Calculated properties

compound, system, functional, remark, result
"hydroxylated α-cristobalite SiO2(101) (single silanols, 4.9 OH/nm²)", "C atom (bonded to 3 H and C; 2.3 Å above the adsorbate-free surface's top heavy atom) of intact adsorbed GaEt3, surface coverage 0.61 nm⁻²", HSE06 ΔSCF on r2SCAN+rVV10 geometries, "its lab check passed, but had no case like this", binding energy E_b of the carbon 1s level with respect to the vacuum level of the surface without adsorbates (calibrated to one measured line) 290.01 eV
bare Mo(110), "C atom (bonded to O and 2 C, and to Mo of the surface; C-O 1.46 Å, C-C 1.47 to 1.50 Å, C-surface Mo 2.16 Å) of intact adsorbed hexafluoroacetylacetone (enol), coverage 0.89 per nm²", PBEsol ΔSCF on r2SCAN+rVV10 geometries, "its lab check passed, but had no case like this", binding energy E_b of the carbon 1s level with respect to the Fermi energy after calibration to one experimental line 286.12 eV
amorphous Al2O3 with 7.2 F atoms/nm², "C atom (bonded to 3 H and N; one of 6 alike) of intact adsorbed SiH(NMe2)3, surface coverage 0.90 nm⁻²", PBEsol ΔSCF on r2SCAN+rVV10 geometries, "its lab check passed, but had no case like this; one small patch, and a learned potential made the glass; the surface is metastable, as it has a lower form", binding energy E_b of the carbon 1s level with respect to the vacuum level of the surface without adsorbates (calibrated to one measured line) 291.98 eV
H_fcc/Ru(0001) at θ_H = 1, "C atom (in C6H12; bonded to H and 2 C, and to Ru of the surface; C-C 1.49 to 1.53 Å, C-surface Ru 2.17 Å) of reacted 3-hexyne (turned into C6H11 (with H from the slab, on H and Ru)), surface coverage 0.99 nm⁻²", PBEsol ΔSCF on r2SCAN+rVV10 geometries, "its lab check passed, but had no case like this; other products may be lower", binding energy E_b of the carbon 1s level with respect to the Fermi energy after calibration to one experimental line 283.35 eV
"hydroxylated monoclinic HfO2(-111), with 2.3 terminal OH and 2.3 bridging OH per nm²", "C atom (bonded to H, N and C, and to Hf of the surface) of intact adsorbed pyrrole, coverage 0.76 per nm²", HSE06 ΔSCF on r2SCAN+rVV10 geometries, "its lab check passed, but had no case like this", binding energy E_b of the carbon 1s level with respect to the vacuum level of the surface without adsorbates (calibrated to one measured line) 290.21 eV